- unsupported (011) nanosheet comprising 8 cationic layers of orthorhombic Pca21-ZrO₂, polar direction c, 38 Å² surface cell with 1 H⁺ attached to the negative face and 1 Cl⁻ to the positive face: HSE06 on r²SCAN+rVV10 geometries (remark: this method missed its lab check; sensitive to the arrangement of H; the k-mesh can miss a band edge) depth of the bulk valence band maximum below the vacuum level of the positive polar face 9.56 eV, IP (bulk VBM, P⁻ surface) 6.76 eV
- unsupported (010) nanosheet comprising 7 cationic layers of orthorhombic Pca21-HfO₂, polar axis ∥ c, adsorbate-free: one-shot HSE06 on r²SCAN+rVV10 orbitals and geometries (remark: not checked against measurements; the k-mesh can miss a band edge) IP (surface with the higher vacuum level) 8.18 eV, surface ionization potential on the side where the vacuum level lies lower 7.97 eV, electron affinity (E_vac − E_C), higher-E_vac face 2.68 eV, lower-vacuum-level-side electron affinity 2.47 eV, theoretical electronic band gap (counting any surface states) 5.51 eV
- m-Hf₀.₅Zr₀.₅O₂ (001) slab in vacuum (P21/c, 2 cation layers), bare, with alternating planes of hafnium and zirconium: one-shot HSE06 on r²SCAN+rVV10 orbitals and geometries (remark: not checked against measurements; it may have no barrier to the lower form; only metastable; the k-mesh can miss a band edge) IP (surface with the higher vacuum level) 7.98 eV, surface ionization potential on the side where the vacuum level lies lower 7.89 eV, electron affinity (E_vac − E_C), higher-E_vac face 2.98 eV, lower-vacuum-level-side electron affinity 2.89 eV, theoretical electronic band gap (counting any surface states) 5.00 eV